First-principles data

When orthorhombic Ag3CrF8 [#21] is calculated with r2SCAN+U (remark: has imaginary modes; without LO-TO splitting), the top zone-centre optical mode is 560 1/cm.

We ran r2SCAN+rVV10 on tetragonal As3Cd4Cs [#123] (remark: without LO-TO splitting) and found that its top zone-centre optical mode is 187 1/cm.

We ran r2SCAN+rVV10 on monoclinic AsF8Sb [#11] (remark: has imaginary modes; without LO-TO splitting) and found that its top zone-centre optical mode is 715 1/cm.

When Zn2SeS [P3m1] is calculated with DFT (r2SCAN) (remark: without LO-TO splitting), the top zone-centre optical mode is 302 1/cm.

We ran DFT (r2SCAN) on B20 AlPd (remark: without LO-TO splitting) and found that its top zone-centre optical mode is 339 1/cm.

When elpasolite CrF6H8N2Na is calculated with r2SCAN+U (remark: has imaginary modes; without LO-TO splitting), the top zone-centre optical mode is 3491 1/cm.

When trigonal As2BaO6 [#162] is calculated with DFT (r2SCAN) (remark: without LO-TO splitting), the top zone-centre optical mode is 747 1/cm.

We ran DFT (r2SCAN) on cubic AsO6ScSr2 [#225] (remark: without LO-TO splitting) and found that its top zone-centre optical mode is 813 1/cm.